First-principles data

| crystal | symmetry | method | result |
|---|---|---|---|
| KSc5S8 | C2/m | r²SCAN + spin-orbit coupling | spin-orbit split-off energy 0.087 eV; energy separation of the spin-split valence bands 0.00 meV; k-linear spin-splitting coefficient of the valence band 0.00 eV Å; spin-orbit-induced spin splitting in the conduction band 0.00 meV; conduction-band spin-splitting coefficient α 0.00 eV Å |
| cubic B3LiN6Sr4 | Im-3m | r²SCAN + spin-orbit coupling | spin-orbit split-off energy 0.030 eV; energy separation of the spin-split valence bands 0.00 meV; k-linear spin-splitting coefficient of the valence band 0.00 eV Å; spin-orbit-induced spin splitting in the conduction band 0.00 meV; conduction-band spin-splitting coefficient α 0.00 eV Å |
| Ca2OSe | P4/nmm | r²SCAN + spin-orbit coupling | spin-orbit split-off energy 0.32 eV; energy separation of the spin-split valence bands 0.00 meV; k-linear spin-splitting coefficient of the valence band 0.00 eV Å; spin-orbit-induced spin splitting in the conduction band 0.00 meV; conduction-band spin-splitting coefficient α 0.00 eV Å |
| cubic strontium bismuth oxide (Sr4Bi6O19) | I23 | r²SCAN + spin-orbit coupling | spin-orbit split-off energy 0.009 eV; energy separation of the spin-split valence bands 2 meV; spin-orbit-induced spin splitting in the conduction band 0.00 meV |
| tetragonal cadmium gold gallium telluride (Cd2AuGaTe4) | I-42m | r²SCAN + spin-orbit coupling | spin-orbit split-off energy 0.58 eV; energy separation of the spin-split valence bands 8 meV; k-linear spin-splitting coefficient of the valence band 0.35 eV Å; spin-orbit-induced spin splitting in the conduction band 6 meV; conduction-band spin-splitting coefficient α 0.83 eV Å |
| rhombohedral ordered Ba0.5Ca0.5S | R-3m | r²SCAN + spin-orbit coupling | spin-orbit split-off energy 0.11 eV; energy separation of the spin-split valence bands 0.00 meV; k-linear spin-splitting coefficient of the valence band 0.00 eV Å; spin-orbit-induced spin splitting in the conduction band 0.00 meV; conduction-band spin-splitting coefficient α 0.00 eV Å |
| tetragonal ordered ZnSn0.5Si0.5As2 | I-4 | r²SCAN + spin-orbit coupling | spin-orbit split-off energy 0.30 eV; energy separation of the spin-split valence bands 0.00 meV; spin-orbit-induced spin splitting in the conduction band 0.00 meV |
| tetragonal ordered Ga0.5Al0.5Sb | I-42d | r²SCAN + spin-orbit coupling | spin-orbit split-off energy 0.68 eV; energy separation of the spin-split valence bands 0.00 meV; spin-orbit-induced spin splitting in the conduction band 11 meV |
| cubic beryllium tungsten oxide (Be4WO7) | F-43m | r²SCAN + spin-orbit coupling | spin-orbit split-off energy 0.011 eV; energy separation of the spin-split valence bands 0.00 meV; spin-orbit-induced spin splitting in the conduction band 0.00 meV |
| K2SrThSe4 | P2/m | r²SCAN + spin-orbit coupling | spin-orbit split-off energy 0.28 eV; energy separation of the spin-split valence bands 0.00 meV; k-linear spin-splitting coefficient of the valence band 0.00 eV Å; spin-orbit-induced spin splitting in the conduction band 0.00 meV; conduction-band spin-splitting coefficient α 0.00 eV Å |
| tetragonal rubidium lithium mercury selenide (RbLiHgSe2) | I-4m2 | r²SCAN + spin-orbit coupling | spin-orbit split-off energy 0.28 eV; energy separation of the spin-split valence bands 0.00 meV; spin-orbit-induced spin splitting in the conduction band 0.00 meV |
| hexagonal ordered LiBaSb0.5P0.5 | P-6m2 | r²SCAN + spin-orbit coupling | spin-orbit split-off energy 0.42 eV; energy separation of the spin-split valence bands 0.00 meV; spin-orbit-induced spin splitting in the conduction band 0.00 meV |
| tetragonal Hf2La2O5S2 | I4/mmm | r²SCAN + spin-orbit coupling | spin-orbit split-off energy 0.17 eV; energy separation of the spin-split valence bands 0.00 meV; k-linear spin-splitting coefficient of the valence band 0.00 eV Å; spin-orbit-induced spin splitting in the conduction band 0.00 meV; conduction-band spin-splitting coefficient α 0.00 eV Å |
| tetragonal copper cadmium iodide (Cu2CdI4) | P-42m | r²SCAN + spin-orbit coupling | spin-orbit split-off energy 0.38 eV; energy separation of the spin-split valence bands 0.00 meV; spin-orbit-induced spin splitting in the conduction band 0.00 meV; conduction-band spin-splitting coefficient α 0.07 eV Å |
| triclinic ordered CuIn0.75Al0.25Se2 | P1 | r²SCAN + spin-orbit coupling | spin-orbit split-off energy 0.12 eV; energy separation of the spin-split valence bands 0.00 meV; k-linear spin-splitting coefficient of the valence band 0.08 eV Å; spin-orbit-induced spin splitting in the conduction band 0.00 meV; conduction-band spin-splitting coefficient α 0.11 eV Å |
| monoclinic calcium lanthanum telluride (CaLa2Te4) | P2/m | r²SCAN + spin-orbit coupling | spin-orbit split-off energy 0.75 eV; energy separation of the spin-split valence bands 0.00 meV; k-linear spin-splitting coefficient of the valence band 0.00 eV Å; spin-orbit-induced spin splitting in the conduction band 0.00 meV; conduction-band spin-splitting coefficient α 0.00 eV Å |
| tetragonal ordered Mg0.5Hg0.5SiAs2 | I-4 | r²SCAN + spin-orbit coupling | spin-orbit split-off energy 0.32 eV; energy separation of the spin-split valence bands 3 meV; k-linear spin-splitting coefficient of the valence band 0.16 eV Å; spin-orbit-induced spin splitting in the conduction band 0.00 meV; conduction-band spin-splitting coefficient α 0.12 eV Å |
| orthorhombic ILuSe | Pmmn | r²SCAN + spin-orbit coupling | spin-orbit split-off energy 0.73 eV; energy separation of the spin-split valence bands 0.00 meV; k-linear spin-splitting coefficient of the valence band 0.00 eV Å; spin-orbit-induced spin splitting in the conduction band 0.00 meV; conduction-band spin-splitting coefficient α 0.00 eV Å |
| tetragonal magnesium indium selenide (MgIn2Se4) | P-42m | r²SCAN + spin-orbit coupling | spin-orbit split-off energy 0.35 eV; energy separation of the spin-split valence bands 0.00 meV; k-linear spin-splitting coefficient of the valence band 0.07 eV Å; spin-orbit-induced spin splitting in the conduction band 0.00 meV; conduction-band spin-splitting coefficient α 0.07 eV Å |
| tetragonal potassium lithium telluride (KLiTe) | P4/nmm | r²SCAN + spin-orbit coupling | spin-orbit split-off energy 0.76 eV; energy separation of the spin-split valence bands 0.00 meV; k-linear spin-splitting coefficient of the valence band 0.00 eV Å; spin-orbit-induced spin splitting in the conduction band 0.00 meV; conduction-band spin-splitting coefficient α 0.00 eV Å |
| Li2ZnSiTe4 | I-4 | r²SCAN + spin-orbit coupling | spin-orbit split-off energy 0.84 eV; energy separation of the spin-split valence bands 6 meV; k-linear spin-splitting coefficient of the valence band 0.22 eV Å; spin-orbit-induced spin splitting in the conduction band 0.00 meV; conduction-band spin-splitting coefficient α 0.07 eV Å |
| cubic ordered Sr0.5Ca0.5Zr0.5Ti0.5O3 | F-43m | r²SCAN + spin-orbit coupling | spin-orbit split-off energy 0.018 eV; energy separation of the spin-split valence bands 0.00 meV; conduction-band spin-orbit splitting ΔSO 0.040 eV; spin-orbit-induced spin splitting in the conduction band 0.00 meV |
| sphalerite (zinc sulphide) | - | r²SCAN + spin-orbit coupling | spin-orbit split-off energy 0.054 eV; energy separation of the spin-split valence bands 0.00 meV; spin-orbit-induced spin splitting in the conduction band 0.00 meV |
| cubic strontium hafnium fluoride (SrHfF6) | Fm-3m | r²SCAN + spin-orbit coupling | spin-orbit split-off energy 0.031 eV; energy separation of the spin-split valence bands 0.00 meV; k-linear spin-splitting coefficient of the valence band 0.00 eV Å; spin-orbit-induced spin splitting in the conduction band 0.00 meV; conduction-band spin-splitting coefficient α 0.00 eV Å |